Computed values

## amorphous InGaZnO4 (cooled at 3 K/ps), O atom (bonded to 2 Ga and 2 Zn at 1.91 to 2.19 Å), defect-free, quenched sample 3
r2SCAN with semicore states results
remark: such values missed their lab check; a learned potential made the glass
nuclear quadrupole coupling constant C_Q of ¹⁷O: -3.27 MHz